First-principles data

* tetragonal BaNiCuSb2 (I-4m2): DFT-r2SCAN ratio of absorption cross-section to particle volume for a small sphere suspended in water at wavelengths of 400 to 700 nm 21 μm²/μm³, ratio of absorption cross-section to particle volume for a small sphere suspended in water at wavelengths of 700 to 1350 nm 6.7 μm²/μm³
* cubic ErNi4Cd (F-43m): DFT-r2SCAN ratio of absorption cross-section to particle volume for a small sphere suspended in water at wavelengths of 400 to 700 nm 22 μm²/μm³, ratio of absorption cross-section to particle volume for a small sphere suspended in water at wavelengths of 700 to 1350 nm 4.0 μm²/μm³
* Cu2Au7 (P-62m): DFT-r2SCAN ratio of absorption cross-section to particle volume for a small sphere suspended in water at wavelengths of 400 to 700 nm 28 μm²/μm³, ratio of absorption cross-section to particle volume for a small sphere suspended in water at wavelengths of 700 to 1350 nm 1.9 μm²/μm³
* tetragonal Ca2Pd5Zn2Sb (P4/mbm): DFT-r2SCAN ratio of absorption cross-section to particle volume for a small sphere suspended in water at wavelengths of 400 to 700 nm 19 μm²/μm³, ratio of absorption cross-section to particle volume for a small sphere suspended in water at wavelengths of 700 to 1350 nm 4.1 μm²/μm³
* tetragonal Pt7GaGe2Bi2 (I4/mmm): DFT-r2SCAN ratio of absorption cross-section to particle volume for a small sphere suspended in water at wavelengths of 400 to 700 nm 13 μm²/μm³, ratio of absorption cross-section to particle volume for a small sphere suspended in water at wavelengths of 700 to 1350 nm 4.6 μm²/μm³
* UCdBi2 (P4/mmm): r²SCAN+rVV10 ratio of absorption cross-section to particle volume for a small sphere suspended in water at wavelengths of 400 to 700 nm 17 μm²/μm³, ratio of absorption cross-section to particle volume for a small sphere suspended in water at wavelengths of 700 to 1350 nm 4.6 μm²/μm³
* FeCoNiPt (Pmmm): DFT-r2SCAN ratio of absorption cross-section to particle volume for a small sphere suspended in water at wavelengths of 400 to 700 nm 11 μm²/μm³, ratio of absorption cross-section to particle volume for a small sphere suspended in water at wavelengths of 700 to 1350 nm 4.2 μm²/μm³
* tetragonal YPd2B2C (I4/mmm): DFT-r2SCAN ratio of absorption cross-section to particle volume for a small sphere suspended in water at wavelengths of 400 to 700 nm 18 μm²/μm³, ratio of absorption cross-section to particle volume for a small sphere suspended in water at wavelengths of 700 to 1350 nm 11 μm²/μm³
* orthorhombic Ba3Ag2Zn9 (Immm): DFT-r2SCAN ratio of absorption cross-section to particle volume for a small sphere suspended in water at wavelengths of 400 to 700 nm 21 μm²/μm³, ratio of absorption cross-section to particle volume for a small sphere suspended in water at wavelengths of 700 to 1350 nm 5.9 μm²/μm³
* tetragonal HfCoGa2 (I4mm): DFT-r2SCAN ratio of absorption cross-section to particle volume for a small sphere suspended in water at wavelengths of 400 to 700 nm 9.8 μm²/μm³, ratio of absorption cross-section to particle volume for a small sphere suspended in water at wavelengths of 700 to 1350 nm 4.3 μm²/μm³
* rhombohedral Y2Ag5Zn12 (R-3m): DFT-r2SCAN ratio of absorption cross-section to particle volume for a small sphere suspended in water at wavelengths of 400 to 700 nm 19 μm²/μm³, ratio of absorption cross-section to particle volume for a small sphere suspended in water at wavelengths of 700 to 1350 nm 3.2 μm²/μm³
* tetragonal Ti5InSb2 (I4/mcm): DFT-r2SCAN ratio of absorption cross-section to particle volume for a small sphere suspended in water at wavelengths of 400 to 700 nm 15 μm²/μm³, ratio of absorption cross-section to particle volume for a small sphere suspended in water at wavelengths of 700 to 1350 nm 5.8 μm²/μm³
* cubic ZrIr (Pm-3m): DFT-r2SCAN ratio of absorption cross-section to particle volume for a small sphere suspended in water at wavelengths of 400 to 700 nm 18 μm²/μm³, ratio of absorption cross-section to particle volume for a small sphere suspended in water at wavelengths of 700 to 1350 nm 4.5 μm²/μm³
* tetragonal Fe3Ni4Al (I4/mmm): DFT-r2SCAN ratio of absorption cross-section to particle volume for a small sphere suspended in water at wavelengths of 400 to 700 nm 14 μm²/μm³, ratio of absorption cross-section to particle volume for a small sphere suspended in water at wavelengths of 700 to 1350 nm 5.8 μm²/μm³
* orthorhombic YIrAl (Pnma): DFT-r2SCAN ratio of absorption cross-section to particle volume for a small sphere suspended in water at wavelengths of 400 to 700 nm 14 μm²/μm³, ratio of absorption cross-section to particle volume for a small sphere suspended in water at wavelengths of 700 to 1350 nm 5.0 μm²/μm³
* Ag4Te2SeS5 (Amm2): r²SCAN+rVV10 ratio of absorption cross-section to particle volume for a small sphere suspended in water at wavelengths of 400 to 700 nm 12 μm²/μm³, ratio of absorption cross-section to particle volume for a small sphere suspended in water at wavelengths of 700 to 1350 nm 4.0 μm²/μm³
* PrMgRh (Pnma): DFT-r2SCAN ratio of absorption cross-section to particle volume for a small sphere suspended in water at wavelengths of 400 to 700 nm 13 μm²/μm³, ratio of absorption cross-section to particle volume for a small sphere suspended in water at wavelengths of 700 to 1350 nm 5.8 μm²/μm³
* CuZn4Al (Fmmm): DFT-r2SCAN ratio of absorption cross-section to particle volume for a small sphere suspended in water at wavelengths of 400 to 700 nm 7.8 μm²/μm³, ratio of absorption cross-section to particle volume for a small sphere suspended in water at wavelengths of 700 to 1350 nm 2.6 μm²/μm³
* La6P2NTe3 (C2/m): r²SCAN+rVV10 ratio of absorption cross-section to particle volume for a small sphere suspended in water at wavelengths of 400 to 700 nm 7.6 μm²/μm³, ratio of absorption cross-section to particle volume for a small sphere suspended in water at wavelengths of 700 to 1350 nm 14 μm²/μm³
* tetragonal Ni2Pd (I4/mmm): DFT-r2SCAN ratio of absorption cross-section to particle volume for a small sphere suspended in water at wavelengths of 400 to 700 nm 16 μm²/μm³, ratio of absorption cross-section to particle volume for a small sphere suspended in water at wavelengths of 700 to 1350 nm 2.8 μm²/μm³
* Mg8Ag6Sn (R-3): DFT-r2SCAN ratio of absorption cross-section to particle volume for a small sphere suspended in water at wavelengths of 400 to 700 nm 17 μm²/μm³, ratio of absorption cross-section to particle volume for a small sphere suspended in water at wavelengths of 700 to 1350 nm 3.8 μm²/μm³
* rhombohedral Y8AsP3Te3 (R-3m): r²SCAN+rVV10 ratio of absorption cross-section to particle volume for a small sphere suspended in water at wavelengths of 400 to 700 nm 13 μm²/μm³, ratio of absorption cross-section to particle volume for a small sphere suspended in water at wavelengths of 700 to 1350 nm 15 μm²/μm³
* monoclinic Sr6IrCu (C2/m): r²SCAN+rVV10 ratio of absorption cross-section to particle volume for a small sphere suspended in water at wavelengths of 400 to 700 nm 44 μm²/μm³, ratio of absorption cross-section to particle volume for a small sphere suspended in water at wavelengths of 700 to 1350 nm 8.3 μm²/μm³
* orthorhombic SnTe2 (Pbca): r²SCAN+rVV10 ratio of absorption cross-section to particle volume for a small sphere suspended in water at wavelengths of 400 to 700 nm 9.3 μm²/μm³, ratio of absorption cross-section to particle volume for a small sphere suspended in water at wavelengths of 700 to 1350 nm 4.1 μm²/μm³
* tetragonal Y5PdAu4 (P4/mmm): DFT-r2SCAN ratio of absorption cross-section to particle volume for a small sphere suspended in water at wavelengths of 400 to 700 nm 32 μm²/μm³, ratio of absorption cross-section to particle volume for a small sphere suspended in water at wavelengths of 700 to 1350 nm 5.6 μm²/μm³
* hexagonal BaCaPt8B2 (P6/mmm): DFT-r2SCAN ratio of absorption cross-section to particle volume for a small sphere suspended in water at wavelengths of 400 to 700 nm 15 μm²/μm³, ratio of absorption cross-section to particle volume for a small sphere suspended in water at wavelengths of 700 to 1350 nm 4.5 μm²/μm³
* orthorhombic Zr3NiN (Cmcm): DFT-r2SCAN ratio of absorption cross-section to particle volume for a small sphere suspended in water at wavelengths of 400 to 700 nm 17 μm²/μm³, ratio of absorption cross-section to particle volume for a small sphere suspended in water at wavelengths of 700 to 1350 nm 4.9 μm²/μm³
* orthorhombic Hf6RhZn5 (Immm): DFT-r2SCAN ratio of absorption cross-section to particle volume for a small sphere suspended in water at wavelengths of 400 to 700 nm 15 μm²/μm³, ratio of absorption cross-section to particle volume for a small sphere suspended in water at wavelengths of 700 to 1350 nm 4.5 μm²/μm³
* tetragonal Mg5Pd4Zn4 (I4/m): DFT-r2SCAN ratio of absorption cross-section to particle volume for a small sphere suspended in water at wavelengths of 400 to 700 nm 20 μm²/μm³, ratio of absorption cross-section to particle volume for a small sphere suspended in water at wavelengths of 700 to 1350 nm 2.5 μm²/μm³
* tetragonal La2RhPt4Sn3 (P-4m2): DFT-r2SCAN ratio of absorption cross-section to particle volume for a small sphere suspended in water at wavelengths of 400 to 700 nm 18 μm²/μm³, ratio of absorption cross-section to particle volume for a small sphere suspended in water at wavelengths of 700 to 1350 nm 5.9 μm²/μm³
* Tl2PdSe2 (Pbam): r²SCAN+rVV10 ratio of absorption cross-section to particle volume for a small sphere suspended in water at wavelengths of 400 to 700 nm 13 μm²/μm³, ratio of absorption cross-section to particle volume for a small sphere suspended in water at wavelengths of 700 to 1350 nm 3.4 μm²/μm³
* monoclinic Ir2Al8Ge (C2/m): DFT-r2SCAN ratio of absorption cross-section to particle volume for a small sphere suspended in water at wavelengths of 400 to 700 nm 7.6 μm²/μm³, ratio of absorption cross-section to particle volume for a small sphere suspended in water at wavelengths of 700 to 1350 nm 4.1 μm²/μm³